Simulation summary

* C6F4Cl2 (P21/c): r2SCAN+D3(BJ) mean radius of the first coordination shell around the chlorine site 1.706 Å
* C₇Cl₅N (No. 7): HSE06+D3 mean radius of the first coordination shell around the chlorine site 1.681 Å
* C₈H₈Cl₄ (No. 14): HSE06+D3 mean radius of the first coordination shell around the chlorine site 1.718 Å
* CH₃Cl (No. 14): rVV10 mean radius of the first coordination shell around the chlorine site 1.814 Å
* chlorine (No. 14): rev-vdW-DF2 mean radius of the first coordination shell around the chlorine site 2.058 Å
* C₈H₄Cl₂O₂ (No. 15): r2SCAN+D3(BJ) mean radius of the first coordination shell around the chlorine site 1.713 Å
* C₆Cl₄S₄ (No. 14): r2SCAN+D3(BJ) mean radius of the first coordination shell around the chlorine site 1.699 Å
* RbAsCl₄ (No. 5): DFT-PBEsol mean radius of the first coordination shell around the chlorine site 2.339 Å